Simulation summary

According to TASK, N on C's site near the interface of SiO2 on 4H-SiC(11-20) (2.4 Å into the 4H-SiC from interface 1) (remark: one site in one model; shallow levels aren't counted) has a stable charge with the Fermi level at the VBM of 4H-SiC of 1 e and a stable charge with the Fermi level at the CBM of 4H-SiC of -1 e.